Computed values

| formula | symmetry | system | method | remark | result |
|---|---|---|---|---|---|
| Y-Ru-In compound Y3Ru2In | No. 123 | - | HSE06 | - | DOS within ~0.4 eV of EF 0.410 states/eV per atom |
| Ca2AgO6I | No. 146 | neutral vacancy on the calcium sublattice (V_Ca) (site 2 of 2), supercell of 30 atoms | LDA | doubtful: the moment doesn't fit the electron count, so bands are partly filled on this k-mesh | net spin magnetization integrated over the cell 0.997 Bohr magnetons; largest atomic spin magnetic moment 0.200 Bohr magnetons |
| Ba2GeO2S2 | No. 11 | (010)-oriented surface, 6.1 Å slab | N12 | - | ionization potential (IP) 5.14 eV |
| K2Na2HgAs2 (potassium sodium mercury arsenide) | No. 166 | (11-20)-oriented surface, 8.0 Å slab | PBEsol | - | γ_surf 0.29 J/m2 |
| orthorhombic lanthanum tantalate | - | bromine at the oxygen position (Br_O) (site 3 of 4), sublattice concentration 1/16 | LDA | doubtful: it includes the strain energy of another functional's geometry | substitutional energy 5.41 eV |
| ordered BeSe0.5Te0.5 | No. 122 | - | r2SCAN | doubtful | conduction-band effective mass 0.34 m₀ |
| In2Sb2Se3Te3 | C2/m | sheet, 1 layer | HSE06+D3(BJ) | - | DOS within ~0.2 eV of EF 0.314 states/eV per atom |
| Nb-Ru-Al compound NbRu2Al | No. 225 | bismuth at the niobium position (Bi_Nb), 12.5% Bi doping | SG4 | - | DOS within ~0.4 eV of EF 0.108 states/eV per atom |
| CSnPb2 | No. 31 | - | rev-vdW-DF2 | - | DOS within ~0.4 eV of EF 0.428 states/eV per atom |
| K2UF6 | P-62m | - | HSE06 | - | largest atomic spin magnetic moment 1.697 Bohr magnetons |
| copper germanium sulfide | No. 44 | zinc at the copper position (Zn_Cu), sublattice concentration 1/10 | r2SCAN | - | unit-cell parameter a 3.852 Å; unit-cell parameter b 11.10 Å; c 5.209 Å; doped-site bond distance d_avg, averaged over the 4 nearest neighbours 2.342 Å; relative change in volume per atom 1.387 % |
| LaInO3 | P21/m | (010) surface, 4.1 Å film | r²SCAN+SOC | doubtful: it includes the strain energy of another functional's geometry | γ_surf 0.90 J/m2 |
| ordered In0.5Ga0.5S | No. 12 | - | rev-vdW-DF2 | - | isotropic shear modulus μ (Hill approximation) 18.10 GPa; isotropic Young's modulus in the Voigt–Reuss–Hill (VRH) scheme 45.23 GPa; highest Γ-point phonon frequency of the simulation cell 332.1 cm-1; excess enthalpy over a mechanical mixture of R-3m GaS and R-3m InS 14.58 meV per atom; νH 0.249 |
| Rb2KOCl | Cmcm | (110) surface, 11.8 Å film | HSE12s | - | calculated E_gap 1.80 eV |
| Cd2HgTe3 (cadmium mercury telluride) | No. 44 | (100)-oriented surface, 9.2 Å slab | HSE12 | - | calculated E_gap 2.11 eV |
| Zr6CuTe2 | P31m | Se substituting for Te, 1 in 12 | r²SCAN+SOC | doubtful: it includes the strain energy of another functional's geometry | substitutional energy -0.51 eV |